Calculated properties

Q: What does r²SCAN+rVV10 with HSE06 band edges give for the point defect Cd_Te in tetragonal CdMoTeO6 (No. 113)?
A: The unpaired electrons (charge +2) is 2, the unpaired electrons (charge +1) is 1, the unpaired electrons (charge 0) is 0.00 and the unpaired electrons (charge -2) is 0.00.

Q: What does r²SCAN with HSE06 band edges give for Sn vacancy in Sr6SnO8 (Fm-3m)?
A: The unpaired electrons (charge +3) is 1, the unpaired electrons (charge +1) is 1, the unpaired electrons (charge 0) is 0.00, the unpaired electrons (charge -1) is 1, the unpaired electrons (charge -2) is 2 and the unpaired electrons (charge -3) is 1.

Q: What does r²SCAN with HSE06 band edges give for Mo on V's site in Ca2V2O7 (C2/m)?
A: The unpaired electrons (charge +1) is 0.00, the unpaired electrons (charge 0) is 1 and the unpaired electrons (charge -1) is 2.

Q: What does r²SCAN with HSE06 band edges give for the point defect V_O in monoclinic Pb3GeO5 (No. 4) (Wyckoff position 2a (0.12, 0.69, 0.89))?
A: The unpaired electrons (charge +2) is 0.00, the unpaired electrons (charge +1) is 1, the unpaired electrons (charge 0) is 0.00, the unpaired electrons (charge -1) is 1 and the unpaired electrons (charge -2) is 0.00.

Task: estimate the r²SCAN with HSE06 band edges result for the point defect Zr_i in monoclinic ZrSi2O6 (No. 15).
Answer: unpaired electrons (charge -2) 0.00

Q: What does r²SCAN with HSE06 band edges give for Li on Mg's site in Mg2B2O5 (P-1) (site 2i at 0.27 0.63 0.9) (remark: further charges may be stable)?
A: The unpaired electrons (charge 0) is 1 and the unpaired electrons (charge -1) is 0.00.

Task: estimate the r²SCAN with HSE06 band edges result for the point defect V_Si in stannite Cu2ZnSiS4 (No. 121).
Answer: unpaired electrons (charge +2) 0.00, unpaired electrons (charge 0) 0.00, unpaired electrons (charge -3) 1 and unpaired electrons (charge -4) 0.00

Task: estimate the r²SCAN with HSE06 band edges result for the point defect Sb_Ge in monoclinic Ba2GeO4 (No. 14).
Answer: unpaired electrons (charge +1) 0.00, unpaired electrons (charge -1) 0.00, unpaired electrons (charge -2) 1 and unpaired electrons (charge -3) 0.00